Calculated properties

When the gas-phase abstraction Ru(cod)(CO)3 + Cl → Ru(cyclo[CH2CH2CHCHCH2CHCHCH])(CO)3 + HCl (cod: 1,5-cyclooctadiene) is calculated with transition-state theory with Eckart tunneling on PW6B95-D3(BJ)//ωB97X-D3(BJ) (remark: not checked against measurements; in ωB97M-V at 300 °C it's limited by collisions, so only an upper bound; overstated, as the saddle lies below the reactants), the log10(k∞/cm³ molecule⁻¹ s⁻¹) at 100 °C is -9.4, the log10(k∞/cm³ molecule⁻¹ s⁻¹) at 200 °C is -9.4, the log10(k∞/cm³ molecule⁻¹ s⁻¹) at 300 °C is -9.3 and the log10(k∞/cm³ molecule⁻¹ s⁻¹) at 400 °C is -9.3.

When the (0 1 1̄ 10) free surface of Co (No. 194) (unreconstructed (0001) vicinal) is calculated with r2SCAN+rVV10 on rescaled PBEsol geometries (remark: not checked against measurements), the vacuum work function is 4.78 eV.

When the reaction Ru(dmbd)(CO)3* → Ru(dmbd)(CO)2* + CO* on Ru(10-15) precovered with 11.8 H per nm² (1.69 nm² cell, dmbd: 2,3-dimethylbutadiene) is calculated with RPBE//rev-vdW-DF2, the ETS relative to the gas-phase reactant is 0.59 eV.

We ran CCSD(T)//ωB97X-D3(BJ) on gaseous SiF(OMe)3 (name: fluorotrimethoxysilane) (remark: not checked against measurements) and found that its vertical IP is 11.23 eV and its adiabatic ionization energy is 10.20 eV.